Computed values

PBEsol run on W substituting for Cu at the coincidence interface of Al-terminated θ-CuAl2(001) with O-terminated α-quartz SiO2(0001), one solute atom per 1.08 nm², matched at 3:5 surface cells, rotated by 15°, SiO2 strained by 3.5% and -0.4% (remark: not checked against measurements; an idealized interface, with no sites tried inside the SiO2; the partner has distorted) finished: lowest segregation energy, referenced to a substitutional site in bulk CuAl2 (negative values favour segregation) = -1.10 eV
r2SCAN with HSE06 band edges run on rhombohedral YOF [R-3m], Zr on Y's site, in the growth that favours it most, with chemical potentials relative to the elements of -0.39 eV for Zr and -1.76 eV for Y (remark: the defect may not keep this charge in a larger cell; not checked against measurements) finished: formation energy at the VBM for charge state -4 = 26.83 eV
r2SCAN run on amorphous InZnO_x (In/Zn = 5/1), O atom (bonded to 4 In at 2.21 to 2.23 Å), non-defective cell, melt-quench realization 7 (remark: such values missed their lab check; a learned potential made the glass; the sign means little, as η is near 1) finished: C_Q(¹⁷O) = -1.30 MHz, ηQ = 0.99
RPBE on rescaled r2SCAN geometries run on Re (rhenium) [P6_3/mmc, no. 194], free-standing 0.48 nm diameter [10-10] nanowire, 6 atoms/cell (remark: this method missed its lab check on elements' work functions) finished: electron work function = 4.10 eV
HSE06 on r2SCAN geometries run on amorphous multicomponent oxide with In, Ga and Zn cations in a mole ratio of 2:1:1, O atom (neighbours Zn at 1.83 Å (which has 3 O), Zn at 1.95 Å (5 O), Zn at 1.97 Å (4 O); 2.78 Å from the defect) at interstitial H (charge -1; as H on metal; nearest metals In at 1.8 Å, In at 2.7 Å, Zn at 2.8 Å, Zn at 2.9 Å and Zn at 3.5 Å) (remark: such values missed their lab check; a learned potential made the glass; usually not the lowest form at this charge) finished: C_Q(¹⁷O) = -4.08 MHz, ηQ = 0.75
r2SCAN run on NiSi (nickel monosilicide) [Pnma, no. 62], Ge-O pair (Ge on Si's site and O off-centre on a vacant Ni site), MnP prototype, 96-site cell, pair distance d = 4.56 Å vs 3.48 Å between their ideal sites, no host neighbors in common, O 3-fold coordinated by Si finished: relaxation volume change ΔV_rel on pairing = -0.1 Å^3, maximum host-atom displacement = 0.32 Å, Ge Bader charge = 0.24 e, nearest Ge–Ni separation = 2.33 Å, distance of the germanium atom from its nominal lattice position = 0.06 Å, O Bader charge = -1.73 e
r2SCAN on HSE06 geometries run on wurtzite aluminium nitride [P6_3mc, no. 186], Pd(Al), q = 0, S = 3/2, approximately C_3v symmetry finished: N↑ − N↓ summed over all Al atoms = 0.11 electrons, N↑ − N↓ summed over all N atoms = 1.52 electrons, N↑ − N↓ summed over all Pd atoms = 1.37 electrons
PBEsol on r2SCAN geometries run on Pd2Si (dipalladium silicide) [P-62m, no. 189], dissolved Sb, chemical potentials bounded by the elemental phases or spontaneous vacancy formation, competing compounds not considered (remark: not checked against measurements; a lower, disordered structure isn't counted; this route is in doubt) finished: activation energy for interstitial diffusion at equilibrium under Pd-rich conditions, referenced to the most stable site = 5.97 eV, activation energy for interstitial diffusion at equilibrium under Si-rich conditions, referenced to the most stable site = 3.75 eV
harmonic transition-state theory on RPBE//rev-vdW-DF2 run on surface reaction RhF6_ads → RhF5_ads + F_ads on Rh(111) with 9.9 × 10¹⁴ cm⁻² of preadsorbed F, A = 1.01 nm² (remark: any barrier to entering the layer is left out; may be too fast, as any rise to the separated fragments isn't counted) finished: log10(sr) at 300 °C, with sr the reactive sticking coefficient without blocking by the layer = -9.0
harmonic transition-state theory on r2SCAN+rVV10//rev-vdW-DF2 run on Ti(CH3)Cl3* → TiCl3* + CH3* on H-precovered, Al-terminated Al3Ti(110) (17.1 H/nm²), A = 1.4 nm² (remark: the same calculation in rev-vdW-DF2 missed its lab check on clean surfaces' barriers; the saddle has no imaginary mode on a rigid slab; the layer rearranges into a higher form than its reference, and a lower one may exist; the search may have missed a lower arrangement of the layer; may be too fast, as any rise to the separated fragments isn't counted) finished: 200 °C forward rate constant, log10(k/s⁻¹) = 11.7, 300 °C forward rate constant, log10(k/s⁻¹) = 11.7, 400 °C forward rate constant, log10(k/s⁻¹) = 11.8
PBEsol + non-self-consistent spin-orbit coupling on rescaled r2SCAN geometries run on Al3Hf [I4/mmm, no. 139], free-standing 0.94 nm thick (112) film, TiAl3-type structure, 4 atomic layers, 300 K, conduction along [11-1] (remark: not checked against measurements) finished: ballistic conductance per unit width at E − EF = -0.2 eV = 4.23 G₀/nm, ballistic conductance per unit width at E − EF = -0.1 eV = 5.54 G₀/nm, ballistic conductance per unit width at E − EF = +0.1 eV = 4.33 G₀/nm, ballistic conductance per unit width at E − EF = +0.2 eV = 4.07 G₀/nm
optB88-vdW//rev-vdW-DF2 run on reaction Ir(C2H4)2(Cp)* → Ir(cyclo[CCHCHCHCH])(C2H4)2* + H* on Ir(211) (remark: this method puts whole depositions too far uphill; an adsorbate's ring lies on the surface, and has nearly left its metal) finished: surface reaction energy ΔE, each adsorbate in its own cell = -0.63 eV
rev-vdW-DF2 run on low-cristobalite SiO2(101) (single-silanol coverage: 4.9 nm⁻²), band of the Si-O stretch of OH bonded to Si (mixed with the bend of OH bonded to Si; motion of the slab's own bonds; 8 modes per cell) at the reacting site before the step O-H* + HfI4 → O-HfI3* + HI, simulation cell of 1.6 nm² (remark: not checked against measurements) finished: infrared band strength per cell for out-of-plane polarisation = 530 km/mol
r2SCAN+rVV10 run on Ta(NtBu)(NEt2)3 adsorbed on fluorinated bixbyite In2O3(111), with 3.4 bridging F per nm², coverage 0.56 per nm², intact (remark: a bond of the surface opens) finished: deformation energy of the surface = 2.78 eV, deformation energy of the adsorbate = 2.26 eV, interaction energy of the strained adsorbate and surface in the distortion/interaction analysis = -6.86 eV, nonlocal vdW term of the adsorption energy = -1.38 eV
PBEsol on r2SCAN geometries run on IrO2 [P42/mnm], Os on Ir's site (remark: not checked against measurements) finished: dissolution energy of Os with elemental bulk Os and Ir as reference states = -0.50 eV
rev-vdW-DF2 run on an adatom of Ti on free-standing monolayer MoS2 (2H) under 2% biaxial tension (remark: such values missed their lab check) finished: (2+/+) level relative to the valence band maximum = -0.14 eV, (2+/+) level's depth below the conduction band minimum = 1.45 eV, CTL (+2/+1) w.r.t. vacuum = -6.20 eV, (+/0) level relative to the valence band maximum = -0.06 eV, (+/0) level's depth below the conduction band minimum = 1.37 eV, CTL (+1/0) w.r.t. vacuum = -6.12 eV